niobium trisulfide-I (P-1, #2), neutral Nb vacancy (VNb) by r2SCAN+rVV10 => change of the net moment by a vacancy 1 μB